Simulation summary

[PBEsol] CeCu2SiGe [I4mm], under biaxial strain of +0.8% in the (100) plane: c = 9.917 Å, mass per unit volume = 7.422 g/cm3, avg. NN distance r_NN = 2.524 Å, min. Cu–1NN distance = 2.357 Å, distance from copper to the furthest atom in its first coordination sphere = 2.445 Å, ε_⊥ (normal to the (100) plane) = -0.509 %
[rev-vdW-DF2] CdSnO2 [P4mm] (remark: doubtful): c = 4.410 Å
[PBE] ScGaBi2O6 [R3], +1.6% strain applied along the [11-20] axis: c = 14.30 Å, mass per unit volume = 7.763 g/cm3, avg. NN distance r_NN = 2.070 Å, min. Sc–1NN distance = 2.055 Å, distance from scandium to the furthest atom in its first coordination sphere = 2.251 Å, average Poisson strain = -0.492 %
[PBE] PbSnSeTe [P4/mmm], +1.5% strain applied along the [100] axis: c = 6.312 Å, mass per unit volume = 6.962 g/cm3, avg. NN distance r_NN = 3.156 Å, min. Pb–1NN distance = 3.156 Å, distance from lead to the furthest atom in its first coordination sphere = 3.172 Å, average Poisson strain = -0.450 %